Computed values

MgCdZnS3 (space group P3m1, no. 156) was studied in MACE-MPA-0+D3(BJ) (machine-learned potential), where its lowest zone-centre optic mode frequency (negative when imaginary) equals 39.43 cm⁻¹.
wurtzite CuI (space group P63mc) (+2% uniaxial strain along [0001]) was studied in DFT (PBE), where its lowest zone-centre optic mode frequency (negative when imaginary) equals 42.37 cm⁻¹.
Within PET-OMAD-S (machine-learned potential), InBAs2 (space group P-4m2, no. 115) is found to have a lowest zone-centre optic mode frequency (negative when imaginary) of 85.02 cm⁻¹.
Within MACE-MPA-0 (machine-learned potential), ordered YSc0.5Al0.5N2 (space group R-3m, no. 166) is found to have a lowest zone-centre optic mode frequency (negative when imaginary) of 99.92 cm⁻¹.
Co2GaAl (space group P4/mmm) (+1% biaxial strain in the (110) plane) was studied in PET-MAD-S 1.6 (machine-learned potential), where its lowest zone-centre optic mode frequency (negative when imaginary) equals 184.5 cm⁻¹.
boron nitride (BN) (space group P-6m2, no. 187) was studied in r2SCAN+rVV10, where its lowest zone-centre optic mode frequency (negative when imaginary) equals 46.99 cm⁻¹.
FeSi-type ruthenium monosilicide (+3% uniaxial strain along [111]) was studied in PET-OMat-S (machine-learned potential), where its lowest zone-centre optic mode frequency (negative when imaginary) equals 133.4 cm⁻¹.
Within PET-OMAD-S+D3(BJ) (machine-learned potential), rhombohedral tungsten disulphide (+2.4% shear strain between [1-100] and [0001]) is found to have a lowest zone-centre optic mode frequency (negative when imaginary) of 288.0 cm⁻¹.